Crystal  Symmetry  Case  Method  Result
Hf₂ZrSiO₈  I-4m2, No. 119  biaxially strained by -1.5% in the (001) plane  r2SCAN  directional harmonic mean hole mass ⟨1/mh*⟩⁻¹ 2.594 mₑ; E(ε) − E(0) 7.038 meV atom⁻¹; average in-plane stress (σxx + σyy)/2 (tensile > 0) -6.007 GPa
SnGe₂SiO₈  C2/m, No. 12  biaxially strained by -0.5% in the (001) plane  HSE06@PBE  computed minimum direct band gap 3.921 eV
SnBiSbTe4  -  sheet, +3% biaxial strain in its plane  PET-OMAD-S (machine-learned potential)  softest optical mode frequency at q = 0 (negative if unstable) 27.90 1/cm
LiBSeTe  Pmm2, No. 25  -  PBEsol  formation enthalpy -0.22 eV atom⁻¹